First-principles data

r²SCAN + SOC gives strontium tungsten oxide (SrWO₄) [P2₁/c, No. 14] a valence-band spin-splitting energy of 0.00 meV, a linear-in-k valence-band spin-splitting parameter of 0.00 eV Å, a conduction-band spin splitting of 0.00 meV and a linear spin-splitting coefficient of the conduction band of 0.00 eV Å.
r²SCAN + SOC predicts that Cs₄GaCl₅ [I4, No. 79] has a valence-band spin-splitting energy of 0.00 meV and a conduction-band spin splitting of 10 meV.
r²SCAN + SOC gives SrYAgSe₃ [P2₁/m, No. 11] a valence-band spin-splitting energy of 0.00 meV, a linear-in-k valence-band spin-splitting parameter of 0.00 eV Å, a conduction-band spin splitting of 0.00 meV and a linear spin-splitting coefficient of the conduction band of 0.00 eV Å.
r²SCAN + SOC gives RbCuGa₂Cl₈ [P3̄, No. 147] a valence-band spin-splitting energy of 0.00 meV, a linear-in-k valence-band spin-splitting parameter of 0.00 eV Å, a conduction-band spin splitting of 0.00 meV and a linear spin-splitting coefficient of the conduction band of 0.00 eV Å.